Simulation summary

- dissociative electron capture by Ti(SH)2 in the gas phase giving Ti(SH) + SH⁻: PBE0-D3(BJ)//ωB97X-D3(BJ) (remark: not checked against measurements) thermodynamic threshold energy at 0 K 1.49 eV
- O⁻ formation from gaseous ScOBr by electron-induced ion-pair dissociation, leaving ScBr⁺: CCSD(T)//ωB97X-D3(BJ) (remark: not checked against measurements; some of this molecule's thresholds have a large triples correction) thermodynamic threshold energy at 0 K 12.44 eV